Task: estimate the PBEsol result for a (001) film of nickel monosilicide (about 11 Å thick, with cobalt in place of the outermost nickel).
Answer: calculated band gap 0.00 eV

Task: estimate the LDA result for AgCdIn (#69).
Answer: energy of formation -0.03 eV/atom